Task: estimate the r2SCAN ΔSCF on r2SCAN+rVV10 geometries result for a surface Zn atom (bonded to 3 O, and to N of the adsorbate; 1.5 Å below the adsorbate-free surface's top heavy atom) beside intact adsorbed Ti(NMe2)4 on bare amorphous InGaZnO₄ substrate (0.86 nm⁻² coverage) (remark: its lab check passed, but had no case like this; one small patch, and a learned potential made the glass; its calibration, in a metal, may not carry over; at best metastable, as a reacted form is lower).
Answer: core-level Zn 2p3/2 binding energy (from the vacuum level of the adsorbate-free surface, calibrated to one measured line) 1027.06 eV